DFT results

amorphous oxide of Ga and Zn in the atomic ratio 5:1, Ga atom (neighbours O at 1.82, 1.84 and 1.85 Å; H at 1.62 Å; nearest metal Ga at 3.11 Å; 1.62 Å from the defect) at an O vacancy holding one H (charge -1; as H on metal; the missing O was bonded to 3 Ga; nearest metals Ga at 1.8 Å, Ga at 1.8 Å, Ga at 2.5 Å, Ga at 3.4 Å and Ga at 3.7 Å); r²SCAN ΔSCF (remark: not checked against measurements; a learned potential made the glass; metals trap two of the electrons; without the cell's charged background, about 0.2 eV higher per unit of positive charge); core-level Ga 2p binding-energy shift (relative to its element's mean in the defect-free film): -0.05 eV